Calculated properties

MS-PBEl predicts that a neutral niobium antisite on the hafnium site (site 2 of 2) in hexagonal Hf3 N6 Nb2 Zr1 (space group P-6m2) (48-atom supercell, referenced to the pure elements) (remark: doubtful: it includes the strain energy of another functional's geometry) has a defect formation energy of 1.35 eV.

HSE06 predicts that a neutral Ga-on-Ca antisite in Ca2PtZn3Ga4 (space group P-4m2) (30-atom cell, from the pure elements) (remark: doubtful: it includes the strain energy of another functional's geometry) has a defect formation energy of 2.47 eV.

HSE06 gives a neutral titanium antisite on the tellurium site in tetragonal B1 Te2 Ti4 (space group I4/m) (28-atom supercell, referenced to the pure elements) (remark: doubtful: it includes the strain energy of another functional's geometry) a defect formation energy of 2.86 eV.

SevenNet-l3i5 (machine-learned potential) gives a neutral Sr interstitial in Sr5AgO6 (space group C2/m) (36-atom cell, from the pure elements) (remark: doubtful: a label or description may not fit the structure that was computed) a defect formation energy of -2.71 eV.

r2SCAN gives a neutral Cu vacancy (4-fold site) in Sr2AgCu3As4 (space group P-4m2) (30-atom cell, from the pure elements) a defect formation energy of 0.40 eV.

r²SCAN+D3(BJ) predicts that a neutral W-on-Ti antisite (site 1 of 2) in Ti2TaW2N5 (space group P3m1) (40-atom cell, from the pure elements) has a defect formation energy of 2.24 eV.

r2SCAN predicts that the neutral zinc self-interstitial in tetragonal Ge1 Sb4 Zn3 (space group I-42m) (32-atom supercell, referenced to the pure elements) has a defect formation energy of -0.20 eV.

r2SCAN predicts that a neutral vacant palladium site (site 2 of 4) in tetragonal Nb2 Pd9 Sb1 (space group P4/mmm) (24-atom supercell, referenced to the pure elements) has a defect formation energy of 2.27 eV.

r2SCAN predicts that a neutral manganese antisite on the tungsten site in triclinic Mn1 O4 W1 (space group P-1) (36-atom supercell, referenced to the pure elements) has a defect formation energy of 1.36 eV.

HSE06 gives a neutral Al vacancy (site 2 of 6) in Ru3NiAl6 (space group Amm2) (30-atom cell, from the pure elements) (remark: doubtful: it includes the strain energy of another functional's geometry) a defect formation energy of 2.50 eV.

r²SCAN+rVV10 predicts that a neutral vacant lanthanum site in hexagonal Ca2 La3 Sn3 (space group P6<sub>3</sub>/mcm) (32-atom supercell, referenced to the pure elements) (remark: doubtful: it includes the strain energy of another functional's geometry) has a defect formation energy of 2.68 eV.

r2SCAN predicts that a neutral iridium antisite on the rhodium site in tetragonal Ba1 Ir1 P2 Rh1 (space group I-4m2) (25-atom supercell, referenced to the pure elements) has a defect formation energy of 0.33 eV.

r2SCAN predicts that a neutral Si vacancy (site 2 of 5) in Ge5Si7 (space group P2) (48-atom cell, Ge-rich) has a defect formation energy of 3.51 eV.

HSE06 predicts that a neutral vacant sulfur site in tetragonal Hg2 S4 Si1 (space group I-4) (35-atom supercell, referenced to the pure elements) (remark: doubtful: it includes the strain energy of another functional's geometry) has a defect formation energy of 1.71 eV.

SevenNet-l3i5 (machine-learned potential) gives a neutral vacant gallium site (5-fold site) in tetragonal Ba1 Ga3 Si1 (space group I4mm) (45-atom supercell, referenced to the pure elements) a defect formation energy of 0.68 eV.

PET-OMat-S (machine-learned potential) predicts that a neutral Sc-on-Pt antisite (14-fold site) in Mg2Sc2Pt3 (space group R-3m) (49-atom cell, from the pure elements) has a defect formation energy of 1.90 eV.

r²SCAN+SOC predicts that a neutral yttrium antisite on the zinc site in trigonal Rh1 Y1 Zn1 (space group P31m) (27-atom supercell, referenced to the pure elements) (remark: doubtful: it includes the strain energy of another functional's geometry) has a defect formation energy of 0.47 eV.

r²SCAN+D3(BJ) predicts that a neutral vacant selenium site (site 3 of 3) in trigonal ordered PtS<sub>0.8</sub>Se<sub>1.2</sub> (space group P-3m1) (60-atom supercell, referenced to the pure elements) has a defect formation energy of 2.03 eV.

PBEsol gives a neutral vacant tantalum site (site 3 of 4) in cubic Ru1 Ta15 (space group Pm-3m) (Ru-rich case, periodic cell with 32 atoms) a defect formation energy of 3.24 eV.

SevenNet-l3i5 (machine-learned potential) predicts that a neutral vacant mercury site (site 2 of 3) in monoclinic Hg3 Se2 Te2 Zn1 (space group Pm) (32-atom supercell, referenced to the pure elements) has a defect formation energy of 0.39 eV.

PBEsol predicts that a neutral vacant magnesium site (next to 3 Ga, 1 Mg and 12 Zn) in monoclinic Ga1 Mg3 Zn8 (space group Cm) (36-atom supercell, referenced to the pure elements) has a defect formation energy of 1.07 eV.

r2SCAN gives a neutral Cu vacancy (site 3 of 5) in SrMgCu10 (space group Pmmm) (24-atom cell, from the pure elements) a defect formation energy of 0.94 eV.

HSE06 gives a neutral vacant indium site (site 3 of 3) in trigonal Ga3 In3 N8 Sc2 (space group P3m1) (48-atom supercell, referenced to the pure elements) a defect formation energy of 6.61 eV.

optB86b-vdW predicts that a neutral Zn interstitial in CdZn5SSe5 (space group Cm) (36-atom cell, from the pure elements) (remark: doubtful: it includes the strain energy of another functional's geometry) has a defect formation energy of 2.06 eV.

PBEsol predicts that a neutral vacant aluminum site in rhombohedral Al2 Pd2 Ti3 (space group R-3m) (28-atom supercell, referenced to the pure elements) has a defect formation energy of 1.55 eV.

r²SCAN+rVV10 gives a neutral Al-on-Ge antisite (site 2 of 2) in Fe2AlGe (space group Pm-3m) (32-atom cell, from the pure elements) (remark: doubtful: it includes the strain energy of another functional's geometry) a defect formation energy of -0.95 eV.

r²SCAN+D3(BJ) gives a neutral vacant silicon site in triclinic Pd8 S1 Si2 (space group P-1) (33-atom supercell, referenced to the pure elements) (remark: doubtful: it includes the strain energy of another functional's geometry) a defect formation energy of 3.06 eV.

r²SCAN+D3(BJ) gives a neutral In vacancy (site 4 of 4) in In4Al4P3As5 (space group Cm) (32-atom cell, from the pure elements) (remark: doubtful: it includes the strain energy of another functional's geometry) a defect formation energy of 4.25 eV.

PBEsol gives a neutral vacant tellurium site (4-fold site) in monoclinic K2 Te5 (space group C2/m) (K-rich case, periodic cell with 28 atoms) (remark: doubtful) a defect formation energy of 0.22 eV.

r2SCAN predicts that neutral argon at an interstitial site in trigonal Mn3 Nb6 O11 (space group P-3m1) (40-atom supercell, referenced to the pure elements) (remark: not the ground state) has a defect formation energy of 5.45 eV.

r2SCAN predicts that a neutral vacant calcium site in rhombohedral Ca2 Pt3 Rh1 (space group R-3m) (24-atom supercell, referenced to the pure elements) has a defect formation energy of 2.84 eV.

HSE06 gives neutral oxygen at an interstitial site in orthorhombic Ba4 Ni1 (space group Fdd2) (Ni-rich case, periodic cell with 30 atoms) (remark: doubtful: it includes the strain energy of another functional's geometry) a defect formation energy of -3.97 eV.